Task: estimate the HSE06 (partly with r²SCAN force constants) + T-matrix and Boltzmann transport result for a Nb dopant on a C site in 4H-silicon carbide (space group P6_3mc) (4H polytype, quasi-cubic (k) C site, charge +1, Nb relaxed off the site, no free-carrier scattering, 1e20 defects/cm³) (remark: the same calculation in r2SCAN missed its lab check on dopants that give free carriers; the defect's scattering is probably a little low; from a small supercell, whose images affect the defect strongly).
Answer: average phonon-defect relaxation rate 1/τ at 2 THz, force-constant change only 0.27 ns⁻¹, average phonon-defect relaxation rate 1/τ at 3 THz, force-constant change only 1.4 ns⁻¹, average phonon-defect relaxation rate 1/τ at 4 THz, force-constant change only 5.2 ns⁻¹, average phonon-defect relaxation rate 1/τ at 6 THz, force-constant change only 120 ns⁻¹, average phonon-defect relaxation rate 1/τ at 8 THz, force-constant change only 170 ns⁻¹ and average phonon-defect relaxation rate 1/τ at 12 THz, force-constant change only 210 ns⁻¹